- trigonal IrCuK2H6 (P-3m1, trigonal), neutral copper vacancy (VCu), supercell of 60 atoms: DD-PBE0 calculated largest gap near EF 2.618 eV, net spin magnetisation per cell 1 μB, maximum site-projected spin moment 0.604 μB
- rhombohedral Al5GaP6 (R3, rhombohedral), neutral aluminum vacancy (VAl) (site 2 of 3), supercell of 48 atoms: B1WC calculated largest gap near EF 1.415 eV, calculated E_LUMO − E_HOMO 0.949 eV, net spin magnetisation per cell 3 μB, maximum site-projected spin moment 0.259 μB
- monoclinic Sn2Hf2S5Se3 (Pm, monoclinic): r²SCAN0 calculated largest gap near EF 2.230 eV, calculated E_LUMO − E_HOMO 2.230 eV
- orthorhombic ZnMg3O4 (Imm2, orthorhombic), neutral zinc vacancy (VZn), supercell of 32 atoms: vdW-DF2 (remark: doubtful: the moment doesn't fit the electron count, so bands are partly filled on this k-mesh) calculated largest gap near EF 2.744 eV, calculated E_LUMO − E_HOMO 0.000 eV